DFT-PBEsol predicts that ScGaSi2O7 in C2, no. 5 has a calculated electronic band gap of 4.1 eV.
DFT-PBE gives Ba2ZrRuO6 in Fm-3m, no. 225 (biaxial ε_∥ = -3%, (001) plane) a calculated electronic band gap of 0.0 eV.
DFT-HSE06 gives CsCdSb in P4/nmm a calculated electronic band gap of 0.0 eV.
revPBE+D3(BJ) predicts that In4PN3 in P-43m, no. 215 has a calculated electronic band gap of 0.0 eV.
HSEsol gives TiO2 in C222_1, no. 20 a calculated electronic band gap of 4.8 eV. When TiO2 (TiO2(B)) is measured, the band gap is 3.0 eV (n-type).
PBE+D3(BJ) gives TaS2 in R-3m (-1% biaxial strain in the (0001) plane) a calculated electronic band gap of 0.0 eV.
r2SCAN+rVV10 predicts that NiN6H12O4 in C2/m, no. 12 ([010] axis strained uniaxially by +1.2%) has a calculated electronic band gap of 1.7 eV.
PBEsol0 gives InB3P4 in P-43m, no. 215 ([111] axis strained uniaxially by +2.4%) a calculated electronic band gap of 1.2 eV.
DFT (LDA) predicts that NbSe2F in P4/mmm has a calculated electronic band gap of 0.0 eV.
AM05 predicts that AlB2N3 in Cmc2_1, no. 36 has a calculated electronic band gap of 4.3 eV.
DFT-r2SCAN predicts that NiTeSe in P3m1 (+2% uniaxial strain along [0001], other dimensions held) has a calculated electronic band gap of 0.0 eV.
HSE06@PBE gives ordered ZrGe0.5Si0.5O4 in I-4, no. 82 (biaxial ε_∥ = -2%, (100) plane) a calculated electronic band gap of 6.0 eV.